First-principles data

When cubic CoCuRh4O8 (cobalt copper rhodium oxide) (F-43m) is calculated with revPBE, the maximum local spin moment is 2.471 Bohr magnetons.

We ran PBE+U on monoclinic LiCo2P2O8 (C2) and found that its maximum local spin moment is 3.040 Bohr magnetons.

When rhombohedral MnCdTe2 (manganese cadmium telluride) (R3m) is calculated with LDA (remark: not the ground state), the maximum local spin moment is 4.733 Bohr magnetons.

We ran HSEsol on orthorhombic FeCoF4 (iron cobalt fluoride) (Cmmm) and found that its maximum local spin moment is 3.724 Bohr magnetons.